DFT results

At the r2SCAN meta-GGA level, Ba2CdHfO5 in Pmma shows a mean atomic volume of 16.5 Å3/atom.
According to r2SCAN meta-GGA, intermetallic NaNi12Zn2In25 in P2 has a magnetic moment of 0.00 μ_B/atom.
According to r2SCAN meta-GGA, the (110) surface of AcAl2 in Fd-3m has a work function Φ of 3.50 eV.
At the r2SCAN+rVV10 level, the (012) surface of IrGe4As3 in P1 (remark: may be polar) shows a surface energy γ of 1.23 J m-2.
According to DFT (PBEsol), a (001) slab of Ir4CuB3 (iridium copper boride) in I4/mcm has a work function Φ of 4.28 eV.
According to HSE06 hybrid DFT, Li5MgNbN4 (lithium magnesium niobium nitride) in Pmmn has a calculated band-gap energy of 3.92 eV.
At the r2SCAN meta-GGA level, AgInNaO4Sc in P21/m shows a magnetic moment of 0.00 μ_B/atom.
At the r2SCAN meta-GGA level, the (111) surface of ceria (CeO2) in Fm-3m shows an adsorption energy of atomic hydrogen on a surface anion of -0.84 eV.
At the r2SCAN+rVV10 level, Bi2Ge3Se6 in R3m shows a mean atomic volume of 25.7 Å3/atom.
At the r2SCAN (on a learned potential's structures, which DFT didn't relax again where its forces were small, with any size correction from that potential's own relaxations) level, Nd2SiO5 in C2/c (ion: Cu, by: interstitial, directions: 1) shows a diffusion barrier of interstitial copper along the most favourable path of 0.76 eV.
At the r2SCAN+rVV10 level, Ag3LuS6Sb2 in R-3 shows a magnetic moment of 0.00 μ_B/atom.
According to r2SCAN meta-GGA, Ir4SnSb3 (iridium tin antimonide) in Pmmn has a density of 13.35 g/cm³, an E_hull (compound itself excluded from the hull) of 59 meV/atom, a cohesive energy Ec of 5.17 eV per atom and a DOS at the Fermi level of 0.43 per eV per atom.
At the r2SCAN+U level, HgMnO3 in P-1 shows a magnetic moment of 0.00 μ_B/atom.
According to r2SCAN meta-GGA, Y7ThN8 (yttrium thorium nitride) in P4/mmm has a surface energy γ of the lowest-energy face in its most stable termination of 1.02 J m-2 and an electron work function for the energetically most favorable surface orientation and termination of 1.61 eV.
At the vdW-DF-cx level, ClN2NdSr2 in P-3m1 shows a mean atomic volume of 20.3 Å3/atom.
At the r2SCAN meta-GGA level, Ag16B8Ga7O32Tl(010) surface in P1 shows a surface energy γ of 0.47 J m-2.
At the HSE06 hybrid DFT level, aluminium oxyhydroxide in Pmn21 shows a calculated band-gap energy of 7.90 eV.
At the r2SCAN+rVV10 level, boron nitride(010) surface in Fmm2 shows an electron affinity (semilocal DFT) of 1.89 eV and a semilocal IP of 5.85 eV. When BN (cubic, F-43m) is measured, the electron affinity is -0.3 eV.
According to r2SCAN meta-GGA, intermetallic NbPt2(101) surface in Immm has a surface energy γ of 1.99 J m-2.
According to r2SCAN meta-GGA, N6O3Zr8(0001) surface in R-3m has a work function Φ of 4.42 eV.
According to r2SCAN+U, GeH2O6V2 in Pnma has a ΔHf of -1.98 eV per atom.
At the r2SCAN meta-GGA level, a (11-2) slab of BaPbO2 (barium lead oxide) in C2/c (remark: on (11−2), nearest to Ba and O) shows a dissociative adsorption barrier of gas-phase H2 (r2SCAN) of 0.43 eV, an energy barrier for H2 dissociation from the molecularly adsorbed state (r²SCAN) of 0.50 eV and an energy of the H2 dissociation transition state with the r2SCAN functional of 0.43 eV.
At the r2SCAN meta-GGA level, intermetallic FeGa4 in Im-3m shows an incompressibility of 89 GPa.
At the HSE06 hybrid DFT level, GeO8W2 in P212121 shows a calculated band-gap energy of 3.77 eV.